Simulation summary

| crystal | space group | theory | lowest optical phonon at the zone centre (negative if imaginary) [cm⁻¹] |
|---|---|---|---|
| SrTiPt2Al | I-4m2 | MACE-MPA-0 (machine-learned potential) | 89.09 |